{"formula": "low-density non-crystalline InGaZnO4 (mass density 4.75 g/cm³)", "case": "O atom (bonded to 1 In, 1 Ga and 1 Zn; 2.79 Å from the defect) at an O vacancy holding one H (charge +1; as H on metal; the missing O was bonded to 2 In and 1 Ga; nearest metals Ga at 1.8 Å, In at 2.3 Å, In at 2.7 Å, Zn at 3.2 Å and In at 3.5 Å)", "xc": "LAK on r²SCAN geometries", "remark": "such values missed their lab check; a learned potential made the glass", "¹⁷O QCC (C_Q) [MHz]": 5.19}
{"formula": "amorphous In-Ga-Zn oxide (In:Ga:Zn = 2:1:3)", "case": "O atom (bonded to 1 In, 1 Ga and 1 Zn; 2.91 Å from the defect) at an O vacancy (charge 0; the missing O was bonded to 2 In, 1 Ga and 1 Zn; nearest metals In at 1.9 Å, In at 2.2 Å, Ga at 2.4 Å, Zn at 3.0 Å and Zn at 3.4 Å)", "xc": "LAK on r²SCAN geometries", "remark": "such values missed their lab check; a learned potential made the glass; includes a lasting rearrangement of the glass", "¹⁷O QCC (C_Q) [MHz]": -1.85}
{"formula": "amorphous In-Ga-Zn-O (In:Ga:Zn = 2:2:1)", "case": "O atom (bonded to 1 In, 2 Ga and 1 Zn; 2.42 Å from the defect) at interstitial H (charge -1; as H on metal; nearest metals Ga at 1.7 Å, Zn at 1.7 Å, In at 3.0 Å, Ga at 3.0 Å and In at 3.2 Å)", "xc": "LAK on r²SCAN geometries", "remark": "such values missed their lab check; a learned potential made the glass; usually not the lowest form at this charge; includes a lasting rearrangement of the glass; the sign means little, as η is near 1", "¹⁷O QCC (C_Q) [MHz]": 2.85}
{"formula": "a-In-Zn-O (cation ratio In:Zn = 1:5)", "case": "O atom (bonded to 1 In and 3 Zn; 2.46 Å from the defect) at an O vacancy (charge +2; the missing O was bonded to 2 In and 2 Zn; nearest metals In at 1.8 Å, Zn at 2.2 Å, Zn at 2.5 Å, In at 2.9 Å and Zn at 3.2 Å)", "xc": "LAK on r²SCAN geometries", "remark": "such values missed their lab check; a learned potential made the glass", "¹⁷O QCC (C_Q) [MHz]": -2.35}
{"formula": "amorphous In-Ga-Zn oxide (In:Ga:Zn = 1:1:2)", "case": "O atom (bonded to 3 In and 1 Zn; 3.08 Å from the defect) at an O vacancy (charge 0; the missing O was bonded to 1 In and 2 Zn; nearest metals In at 1.8 Å, Zn at 1.8 Å, Zn at 2.2 Å, Zn at 2.8 Å and In at 3.4 Å)", "xc": "HSE06 on r²SCAN geometries", "remark": "such values missed their lab check; a learned potential made the glass", "¹⁷O QCC (C_Q) [MHz]": 4.35}
{"formula": "amorphous In-Ga-Zn oxide (In:Ga:Zn = 4:1:1)", "case": "O atom (bonded to 3 In; 3.89 Å from the defect) at interstitial H (charge -1; as a hydroxyl; nearest metals Zn at 2.3 Å, In at 2.5 Å, In at 2.6 Å, In at 2.6 Å and In at 2.8 Å)", "xc": "LAK on r²SCAN geometries", "remark": "such values missed their lab check; a learned potential made the glass; it may ionize in a larger cell; metals trap two of the electrons, and in HSE06 such forms are almost never as stable as charge +1", "¹⁷O QCC (C_Q) [MHz]": -1.41}
{"formula": "amorphous In-Ga-Zn-O (In:Ga:Zn = 5:1:3)", "case": "O atom (bonded to 3 In and 1 Zn at 1.97 to 2.28 Å), defect-free quenched configuration #4", "xc": "HSE06 on r²SCAN geometries", "remark": "such values missed their lab check; a learned potential made the glass", "¹⁷O QCC (C_Q) [MHz]": 2.34}
{"formula": "amorphous In-Ga-Zn-O (In:Ga:Zn = 1:3:6)", "case": "O atom (bonded to 1 Ga and 2 Zn at 1.80 to 1.89 Å), defect-free quenched configuration #2", "xc": "DFT-r2SCAN", "remark": "such values missed their lab check; a learned potential made the glass", "¹⁷O QCC (C_Q) [MHz]": 3.09, "EFG asymmetry parameter η": 0.89}
{"formula": "a-In-Ga-O (cation ratio In:Ga = 3:1)", "case": "O atom (bonded to 3 In; 3.92 Å from the defect) at an O vacancy (charge 0; the missing O was bonded to 4 In; nearest metals In at 1.9 Å, In at 2.1 Å, In at 2.3 Å, In at 3.0 Å and Ga at 3.2 Å)", "xc": "DFT-r2SCAN", "remark": "such values missed their lab check; a learned potential made the glass; it may ionize in a larger cell", "¹⁷O QCC (C_Q) [MHz]": 3.88, "EFG asymmetry parameter η": 0.41}
{"formula": "amorphous In-Ga-Zn-O (In:Ga:Zn = 1:4:1)", "case": "O atom (bonded to 1 In, 1 Ga and 1 Zn at 1.88 to 2.13 Å), defect-free quenched configuration #2", "xc": "LAK on r²SCAN geometries", "remark": "such values missed their lab check; a learned potential made the glass", "¹⁷O QCC (C_Q) [MHz]": 2.34}
{"formula": "amorphous Ga-Zn oxide (Ga:Zn = 1:1)", "case": "O atom (bonded to 1 Ga and 3 Zn; 3.51 Å from the defect) at an O vacancy holding one H (charge -1; as H on metal; the missing O was bonded to 2 Ga and 1 Zn; nearest metals Ga at 1.9 Å, Zn at 1.9 Å, Ga at 2.4 Å, Zn at 3.2 Å and Ga at 3.3 Å)", "xc": "DFT-r2SCAN", "remark": "such values missed their lab check; a learned potential made the glass; metals trap two of the electrons, and in HSE06 such forms are almost never as stable as charge +1", "¹⁷O QCC (C_Q) [MHz]": -2.07, "EFG asymmetry parameter η": 0.87}
{"formula": "amorphous In-Ga-Zn-O (In:Ga:Zn = 1:3:2)", "case": "O atom (bonded to 3 Ga at 1.85 to 1.93 Å), defect-free quenched configuration #2", "xc": "HSE06 on r²SCAN geometries", "remark": "such values missed their lab check; a learned potential made the glass", "¹⁷O QCC (C_Q) [MHz]": 6.39}